K2Mg3S4 in #13 was studied in Kwant, on bands from HSE06 with spin-orbit coupling (remark: or less, for an indirect gap, without phonons), where its J_peak (forward tunnelling) equals -6 log₁₀ of A/cm² and its reverse tunneling current at V_R = 0.3 V equals -6 log₁₀ of A/cm².
Within DFT-HSE06, BiGaO3 in #54 is found to have an optical birefringence at a wavelength of 193 nm based on the HSE06 electronic structure of 0.449 and a refractive index n at 193 nm from the HSE06 band structure of 2.56.
PbCu2CdSeS3 in #8 (temperature: 300, mass of: Pb, mass: 118.7) was studied in Boltzmann equation in r2SCAN, with Pb's mass set to 118.7 (remark: without scattering by electrons; metallic, and in good metals electrons carry most of the heat; the lattice part leaves out scattering by electrons, so may be too high), where its r2SCAN lattice thermal conductivity κ_lat in the b direction at 300 K from the Boltzmann transport equation with one element's mass altered equals 4.82 W/m-K and its lattice thermal conductivity along the c axis at 300 K (BTE, r2SCAN, one element's mass modified) equals 4.19 W/m-K.
Within r2SCAN+rVV10, MgInGaTe4 in #82 is found to have a B_0 of 30 GPa.
Hf4C3 in #166 was studied in DFT-r2SCAN, where its average volume per atom equals 14.2 Å³ per atom.
Mg3ZnGa3 in #12 was studied in Meep, on r2SCAN, where its wire grid polarizer contrast ratio at 365 nm equals 30.2 dB and its wire-grid polarizer transmittance at 365 nm equals 78 %.
Within DFT-r2SCAN, Nd2Co2In in #65 is found to have a density ρ of 7.59 g/cm³, an energy relative to competing phases of 39 meV atom⁻¹ and a density of states at the Fermi energy of 0.49 per eV per atom.
inverse trirutile Cr2TeO6 was studied in Meep, on r2SCAN+U with the gap of HSE06, where its wire grid polarizer contrast ratio at 193 nm equals 24.5 dB and its wire-grid polarizer transmittance at 193 nm equals 27 %.
Within r2SCAN+U+rVV10, Li4CoSbO6 in #5 is found to have an average volume per atom of 8.7 Å³ per atom.
Within DFT-r2SCAN, the Sr2Zn3(PO4)2(TeO3)2(001) surface in #14 is found to have an E_surf of 0.81 J m⁻².
Y2SnSe in #141 was studied in r2SCAN+rVV10, where its κ-weighted median phonon MFP (r2SCAN, BTE, 300 K) equals 40.9 nm and its relative weight of four-phonon processes in the scattering of heat-conducting phonons at 300 K (r2SCAN Boltzmann transport) equals 13.8 %.
Within DFT-r2SCAN, the Fe2MnSi(331) surface in #216 is found to have an E_surf of 2.01 J m⁻².